| crystal | case | theory | remark | 100 eV total electron ionisation (EI) cross-section [Å²] | 200 eV total electron ionisation (EI) cross-section [Å²] | 500 eV total electron ionisation (EI) cross-section [Å²] | 1000 eV total electron ionisation (EI) cross-section [Å²] |
|---|---|---|---|---|---|---|---|
| gaseous SiOF(OH) | name: fluoro(hydroxo)oxosilicon | binary-encounter-Bethe (BEB) theory on G0W0 levels//ωB97X-D3(BJ) | not checked against measurements | 7.09 | 6.15 | 3.88 | 2.42 |